Simulation summary

NiPt [R-3m], (11-20) surface, 8.0 Å film / PET-OMat-S (machine-learned potential) / surface formation energy: 2.3 J/m2
Pd-Ag compound PdAg3 [I4/mmm], (100) surface plane, 10.3 Å film / PET-OMAD-S (machine-learned potential) / surface formation energy: 1.3 J/m2